Calculated properties

rutile TiO2 [P42/mnm], substitutional platinum impurity at the titanium site (Pt_{Ti})
functional: DD-RSH-CAM
distance from the Pt atom to its nearest neighbour, O (charge -1): 2.02 Å
displacement of the Pt atom from the lattice site (charge -1): 0.00 Å
distance from the Pt atom to its nearest neighbour, O (charge -2): 2.04 Å
displacement of the Pt atom from the lattice site (charge -2): 0.00 Å